DFT results

crystal & space group & functional & remark & energy of mixing from Hf2NbSe6 and Ti2NbSe6 in the R-3 structure [meV/atom] \\
\hline
NbTiHfSe$_{6}$ & R3 & HSE12s & doubtful: it includes the strain energy of another functional's geometry & 7.285 \\